Computed values

The (11-20) surface of IrCo4Ag3 (P3m1) (5.3 Å film) was studied in HSE, where its density of electronic states g(E) within roughly 0.2 eV on either side of the Fermi level equals 0.273 states/eV per atom, its DOS spin polarization near E_F equals -6.91 % and its largest on-site spin moment equals 2.258 μB.
InRh3Mg2 (P4/mmm) was studied in SCAN+rVV10, where its density of electronic states g(E) within roughly 0.2 eV on either side of the Fermi level equals 0.399 states/eV per atom.
An Al atom occupying a Mg lattice site in CuYMg (Pbcm) (sublattice concentration 1/8) was studied in MACE-MPA-0 (machine-learned potential), where its substitution energy equals -0.7 eV.
Within GGA-PBEsol, a La atom occupying a Sr lattice site in ordered Sr0.125Ca0.875 (Fm-3m) (sublattice concentration 1/4) is found to have a density of electronic states g(E) within roughly 0.4 eV on either side of the Fermi level of 1.288 states/eV per atom.
wurtzite manganese(II) telluride (P63mc) was studied in HSE (remark: not the ground state), where its net spin moment equals 2.5 μB per atom.
Within r²SCAN, GaVO3 (P63/mmc) is found to have a length of lattice vector a of 3.203 Å, a unit-cell parameter c of 11.64 Å, a mass density of 5.412 g/cm³, a mean nearest-neighbor separation of 1.944 Å and a minimum nearest-neighbour distance of 1.850 Å.
Within GAM, a Ba atom occupying a Sr lattice site (4-fold site) in ordered Sr4.5Ca0.5Si3 (C2/m) (sublattice concentration 1/18) (remark: doubtful: it includes the strain energy of another functional's geometry) is found to have a substitution energy of 0.1 eV.
Within LDA, Ti2Ru4Ni2AlSi3 (I4mm) (remark: doubtful: it includes the strain energy of another functional's geometry) is found to have a mixing energy relative to TiRu2NiAl2 and TiRu2NiSi2 in the P4mm structure of -31.10 meV/atom.
Within r²SCAN, Si substituting for Ge in Sr2Au4Al3Ge (P-4m2) (1 in 4) is found to have a length of lattice vector a of 4.500 Å, a unit-cell parameter c of 10.46 Å, an average nearest-neighbor distance at the 4-coordinate dopant site of 2.558 Å and a lattice volume change on a per-atom basis of -0.531 %.
Within HSE, the (11-20) surface of La2BiS (R-3m) (10.9 Å film) (remark: doubtful: it includes the strain energy of another functional's geometry) is found to have a γ_surf of 0.8 J/m^2.
a NbTi2(0 0 1) slab (I4/mmm) (17.5 Å slab) was studied in r²SCAN, where its electron work function equals 3.4 eV.
A neutral Sn-site vacancy in PtSn3S7Te (R3m) (vs. pure elements, 24 atoms/cell) was studied in BLYP (remark: doubtful: it includes the strain energy of another functional's geometry), where its formation energy E_f equals 1.1 eV.